Calculated properties

| Crystal | Case | Functional | Remark | Result |
|---|---|---|---|---|
| Ru(0001)-(2×2) with 0.25 ML of O in hcp sites | C atom (bonded to 3 C and N; one of 2 alike) of intact adsorbed Mo(NtBu)2(NMe2)2, coverage 0.57 × 10¹⁴ cm⁻² | r2SCAN+rVV10 | - | shortest bond length C-C 1.52 Å; longest bond length C-C 1.53 Å; bond length C-N 1.52 Å; height above the adsorbate-free surface's top heavy atom 1.9 Å |
| bare MgO(100) surface | C atom (bonded to 2 C and F, and to Mg of the surface) of intact adsorbed hexafluorobutadiene, coverage 0.71 × 10¹⁴ cm⁻² | r2SCAN+rVV10 | at best metastable, as a reacted form is lower | shortest bond length C-C 1.43 Å; longest bond length C-C 1.46 Å; bond length C-F 1.52 Å; bond length C-Mg (to the surface) 2.45 Å; height above the adsorbate-free surface's top heavy atom 2.3 Å |